[r2SCAN meta-GGA] HfZrIr₃Ni₃ (space group Pmm2), periodic 1/1 multilayer: average volume per atom = 14.2 Å³/atom
[r2SCAN meta-GGA] LaZrScSi (space group C2/m), periodic 2/2 multilayer: formation enthalpy = -0.47 eV atom⁻¹